## HBr attack on a GaCl2(H2O)-AsH2 cluster representing GaAs with Ga–As bond rupture in aqueous medium, 3 more waters included explicitly, 1 mol dm⁻³ etchant with its components already associated, metal first takes up the new ligand
LC-ωPBE-D3(BJ)/SMD//B3LYP-D4 results
remark: this method missed its lab check; in ωB97M-V/SMD it lies below a neighboring minimum, so is no barrier from that side; includes the metal's uptake of water; the metal may hold too few waters
ΔG(separated reactants → Ga-As cleavage TS3) at 25 °C: -2.8 kJ mol⁻¹

## CoSi2 film grown by thermal ALD from sequential Co2(CO)8 and SiH2Cl2 exposures, in that order, on Si-terminated CoSi2(111), doses: 10 Pa for 2 s then 100 Pa for 10 s, with 5 s purges
a mean-field microkinetic model on r2SCAN+rVV10//rev-vdW-DF2 (worse than guessing on published processes) results
remark: this model missed its lab check; growth from the precursor alone may be false; the model has no sink for the precursor's carbon, so any that stays limits growth; some by-products' volatility is assumed; unlimited, CVD-like growth from an endless supply of gas, off the film's composition, with solid C favoured
net Co loading per cycle at T = 400 °C: 6.5 atoms/nm²
net Si loading per cycle at T = 400 °C: 1.0 atoms/nm²

## cyclo[C(CHCH3)CHCHCHCHCH] adsorbed on Ru(0001) precovered with 2.0 CN per nm², 1.02 nm² cell
rev-vdW-DF2 results
remark: this method missed its lab check on clean surfaces
reaction energy of formation from gaseous CH4 and gaseous H2: 4.70 eV
E_ads − E_ads(clean surface), positive if weaker: -0.19 eV

## ZnO(s) [P63mc], etch reaction ZnO(s) + 2 HCl(g) + 2 THF(g) → ZnCl2(THF)2(g) + H2O(g)
r2SCAN+rVV10 results
overall energy of reaction per atom etched: -1.59 eV